crystal  symmetry  case  functional  remark  surface energy [J/m²]
MgAg2TiS4  I-4  (100) surface, 14.1 Å film  r2SCAN  -  0.5
In₂Al₃P₃As₂  Cm  (010) facet, 8.1 Å thin film  PET-OMAD-S (machine-learned potential)  -  0.8
Si₅C₃  P3m1  (11-20) facet, 4.8 Å thin film  MACE-MPA-0 (machine-learned potential)  -  1.6
TiV₂WN₂  Imm2  (100) facet, 3.9 Å thin film  r²SCAN+SOC  -  1.9
Pt₂NiCu₅  R3m  (11-20) facet, 5.3 Å thin film  r2SCAN  -  1.9
Mg5Pd  P4/mmm  (110) surface, 9.1 Å film  SG4  doubtful: it includes the strain energy of another functional's geometry  0.9
BaV2F6  P-31m  (11-20) surface, 8.3 Å film  r2SCAN  not the ground state  0.7
YLuS₃  Cmcm  (110) facet, 10.7 Å thin film  r²SCAN+rVV10  -  1.3
La₃Pt₂CuIn₃  P-62m  (10-10) facet, 6.7 Å thin film  HSE06  doubtful: it includes the strain energy of another functional's geometry  1.1
CsHgBiF6  P312  (11-20) surface, 9.4 Å film  r2SCAN  -  0.2
Sc₃IrGa₂Al₃  P-62m  (10-10) facet, 11.5 Å thin film  PET-OMat-S (machine-learned potential)  -  1.5
cubic Pt₃Al  -  (311) facet, 4.7 Å thin film  MACE-MPA-0 (machine-learned potential)  -  1.8
MgMnAu₂  Fm-3m  (110) facet, 9.0 Å thin film  r²SCAN+rVV10  doubtful: it includes the strain energy of another functional's geometry  1.3
rhombohedral La₂CoMnO₆  -  (11-20) facet, 5.5 Å thin film  PBEsol  -  1.1
ScHfAg  Pnma  (001) facet, 6.0 Å thin film  PBEsol  -  2.2
Li2CeN2  P-3m1  (10-11) surface, 10.7 Å film  r2SCAN  -  0.8